Calculated properties

Ag2Au5Zn5 in C2/m was studied in r2SCAN, where its L* equals 89, its a* value equals 1, its b* equals 4 and its chroma in the CIE L*a*b* colour space equals 4.
Within r2SCAN, Al<sub>2</sub>Cr in #63 is found to have a L* of 77, an a* value of -2, a b* of 5 and a chroma in the CIE L*a*b* colour space of 6.
Within r2SCAN, Al<sub>4</sub>PdSc in #63 is found to have a L* of 82, an a* value of -1, a b* of 0.00 and a chroma in the CIE L*a*b* colour space of 1.
CuMoTi<sub>2</sub> in #123 was studied in r2SCAN, where its L* equals 80, its a* value equals -1, its b* equals -1 and its chroma in the CIE L*a*b* colour space equals 1.